* alpha-Si3N4, As_Si center, Wyckoff 6c, CN = 4 (N), d_avg = 1.74 Å: r2SCAN meta-GGA (remark: this charge state isn't settled) d_min(As–N), q = -5 1.90 angstrom, displacement of As from the lattice site in charge state -5 2.79 angstrom